Na2BiCl6 in C2/m was studied in r2SCAN+rVV10, where its nearest neighbours (Bi–Cl) equals 2.61 Å and its nearest neighbours (Na–Cl) equals 2.77 Å.